Calculated properties

We ran r2SCAN + SOC on NaLiSc₂F₈ (Cmmm) and found that its valence spin splitting is 0.00 meV, its valence spin splitting coefficient α is 0.00 eV Å, its conduction spin splitting is 0.00 meV and its conduction spin splitting coefficient α is 0.00 eV Å.
We ran r2SCAN + SOC on SrAl2As2 (P2/m) and found that its valence spin splitting is 0.00 meV, its valence spin splitting coefficient α is 0.00 eV Å, its conduction spin splitting is 0.00 meV and its conduction spin splitting coefficient α is 0.00 eV Å.
When Lu₃TaO₇ (P1̄) is calculated with r2SCAN + SOC, the valence spin splitting is 0.00 meV, the valence spin splitting coefficient α is 0.00 eV Å, the conduction spin splitting is 0.00 meV and the conduction spin splitting coefficient α is 0.00 eV Å.
We ran r2SCAN + SOC on FrKH₂ (R3̄m) and found that its valence spin splitting is 0.00 meV, its valence spin splitting coefficient α is 0.00 eV Å, its conduction spin splitting is 0.00 meV and its conduction spin splitting coefficient α is 0.00 eV Å.
We ran r2SCAN + SOC on C₂H₄AlCl₄Cu (Pna2₁) and found that its valence spin splitting is 0.00 meV and its conduction spin splitting is 0.00 meV.
We ran r2SCAN + SOC on Ba4OSe3 (Pmm2) and found that its valence spin splitting is 0.00 meV, its valence spin splitting coefficient α is 0.17 eV Å and its conduction spin splitting is 0.00 meV.
We ran r2SCAN + SOC on Na₃La₃SnS₈ (R3̄m) and found that its valence spin splitting is 0.00 meV, its valence spin splitting coefficient α is 0.00 eV Å, its conduction spin splitting is 0.00 meV and its conduction spin splitting coefficient α is 0.00 eV Å.
When Rb₃NpO₄(OH)₂·3H₂O (C2/c) is calculated with r2SCAN + SOC, the valence spin splitting is 0.00 meV, the valence spin splitting coefficient α is 0.00 eV Å, the conduction spin splitting is 0.00 meV and the conduction spin splitting coefficient α is 0.00 eV Å.
We ran r2SCAN + SOC on Bi₄V₂O₁₁ (Cm) and found that its valence spin splitting is 8 meV, its valence spin splitting coefficient α is 0.18 eV Å and its conduction spin splitting is 120 meV.
We ran r2SCAN + SOC on C2H6N10 (P-1) and found that its valence spin splitting is 0.00 meV, its valence spin splitting coefficient α is 0.00 eV Å, its conduction spin splitting is 0.00 meV and its conduction spin splitting coefficient α is 0.00 eV Å.
We ran r2SCAN + SOC on Cs₂PbMgI₆ (Fm3̄m) and found that its valence spin splitting is 0.00 meV, its valence spin splitting coefficient α is 0.00 eV Å, its conduction spin splitting is 0.00 meV and its conduction spin splitting coefficient α is 0.00 eV Å.
When Pb₃Te₂S (Immm) is calculated with r2SCAN + SOC, the valence spin splitting is 0.00 meV, the valence spin splitting coefficient α is 0.00 eV Å, the conduction spin splitting is 0.00 meV and the conduction spin splitting coefficient α is 0.00 eV Å.